DFT results

We ran DFT-PBEsol on ScGaN2 (R-3m, #166) (-1% biaxial strain in the (0001) plane) and found that its static εr is 42.2.
We ran DFT-PBE on Pt3PdSi4 (Pm, #6) (+1% uniaxial strain along [100]) and found that its maximum first-shell bond length around silicon is 2.892 Å and its mean transverse normal strain is -0.304 %.
We ran DFT-r2SCAN on Zr2TaNbN4 (Pmm2, #25) (+2% biaxial strain in the (001) plane, other dimensions held) and found that its electronic density of states near the Fermi level (within about 0.2 eV) is 0.323 states/eV per atom, its E_strained − E_unstrained is 19.23 meV atom⁻¹ and its mean in-plane stress (negative in compression) is 13.30 GPa.
We ran DFT-PBE on TiGeO4 (Cmmm, #65) (+0.8% biaxial strain in the (001) plane) (remark: doubtful) and found that its mean high-frequency relative permittivity is 6.036 and its orientationally averaged refractive index in the long-wavelength limit is 2.457.
When SiIn (I-4m2) (at 1 GPa) is calculated with revTPSS, the electronic density of states near the Fermi level (within about 0.2 eV) is 0.461 states/eV per atom and the average band velocity magnitude at EF is 10.56 10⁵ m/s.
We ran PBE+D3(BJ) on HfTi4Se10 (P-3m1, #164) (-1.5% uniaxial strain along [1-100]) and found that its mean transverse normal strain is 0.288 %.
We ran PBE+U on Sr5ScMn2O10 (I4/mmm) and found that its E_f is -2.85 eV per atom.
When L21 NbFe2Al is calculated with SevenNet-0 (machine-learned potential), the atomic volume is 13.0 Å3/atom.
When Ge4Si (C2/m) (-0.8% biaxial strain in the (100) plane) is calculated with DFT-PBE, the atomic volume is 22.9 Å3/atom.
We ran PET-OMAD-S (machine-learned potential) on LiAgB2C2 (Imm2, #44) and found that its atomic volume is 9.0 Å3/atom.
Experimentally, RbF (Fm-3m) has a bulk modulus of 26.2 GPa (NaCl structure, 298 K, adiabatic). When RbF (Fm-3m) is calculated with DFT (LDA), the K0 is 38 GPa.
We ran DFT-PBE on ZnHfF6 (Fm-3m) (-1.2% biaxial strain in the (110) plane) and found that its crystal density is 4.466 g/cm3, its avg. NN distance rNN is 2.013 Å, its shortest center-to-vertex distance in the Zn coordination polyhedron is 2.009 Å, its maximum first-shell bond length around zinc is 2.053 Å and its strain component in the direction normal to (110) is 1.249 %.
We ran DFT-r2SCAN on RuAl2 (I4/mmm, #139) and found that its K0 is 185 GPa.
When PdNi3Si4 (Pm, #6) is calculated with PET-OMat-S (machine-learned potential) (remark: without LO-TO splitting), the highest phonon wavenumber at q = 0 (without LO–TO splitting) is 405 1/cm.
When Ga3N2P (P63mc) is calculated with SCAN, the electronic density of states near the Fermi level (within about 0.4 eV) is 0.051 states/eV per atom.
When B2NP (P3m1, #156) is calculated with DFT-r2SCAN, the mh* (harmonic average over directions) is 0.316 m_0.
When Sr2PbTiO6 (P4/mmm) is calculated with MACE-MPA-0 (machine-learned potential), the Voigt–Reuss–Hill shear modulus is 73.83 GPa, the Young's modulus (Voigt–Reuss–Hill average) is 186.5 GPa, the second-order elastic constant C11 is 250.9 GPa, the second-order elastic constant C12 is 70.74 GPa, the second-order elastic constant C13 is 70.17 GPa and the second-order elastic constant C33 is 254.8 GPa.
We ran PBE+U on K3Cr2F9 (P6_3/mmc, #194) and found that its magnetic moment per atom is 0.00 Bohr magnetons per atom.
When InAl2N3 (P3m1, #156) (on the lattice of GaAl2N3) is calculated with HSE06@PBE, the calculated minimum direct energy gap is 2.768 eV.
We ran PET-OMat-S (machine-learned potential) on CuSnZn2O4 (C2/m) (+1.5% biaxial strain in the (001) plane, other dimensions held) and found that its E_strained − E_unstrained is 3.159 meV atom⁻¹ and its mean in-plane stress (negative in compression) is 2.421 GPa.
When ZrVWC2 (R3m, #160) (-1.2% biaxial strain in the (0001) plane) is calculated with PET-OMat-S (machine-learned potential), the atomic volume is 12.1 Å3/atom.
When YScAl2O6 (P-3m1, #164) (+1.2% biaxial strain in the (10-10) plane) is calculated with DFT-r2SCAN, the lattice constant c is 11.62 Å, the crystal density is 4.212 g/cm3, the avg. NN distance rNN is 1.928 Å, the shortest center-to-vertex distance in the Y coordination polyhedron is 2.227 Å, the maximum first-shell bond length around yttrium is 2.236 Å and the strain component in the direction normal to (10-10) is -1.149 %.
We ran DFT-PBEsol on a 2D form of lead monoxide and found that its EA is 2.03 eV.
When aluminium tantalate (P-4m2, #115) is calculated with DFT-PBE, the calculated minimum direct energy gap is 2.996 eV.